Computed values

Q: What does DFT-r2SCAN give for ScPt2Si2 (C2/m)?
A: The Bader volume averaged over Sc sites is 11.4 Å3, the Bader volume averaged over Pt sites is 22.6 Å3 and the Bader volume averaged over Si sites is 12.9 Å3.

Q: What does r²SCAN+rVV10 give for Tl2AsHSe4 (P1)?
A: The Bader volume averaged over Tl sites is 30.4 Å3, the Bader volume averaged over As sites is 18.3 Å3, the Bader volume averaged over H sites is 6.2 Å3 and the Bader volume averaged over Se sites is 30.7 Å3.

Q: What does DFT-r2SCAN give for Pd3Au2Al4 (C2/m)?
A: The Bader volume averaged over Pd sites is 20.2 Å3, the Bader volume averaged over Au sites is 23.7 Å3 and the Bader volume averaged over Al sites is 6.8 Å3.

Q: What does DFT-r2SCAN give for Ca8Al2Ge (Immm)?
A: The Bader volume averaged over Ca sites is 18.7 Å3, the Bader volume averaged over Al sites is 65.6 Å3 and the Bader volume averaged over Ge sites is 58.1 Å3.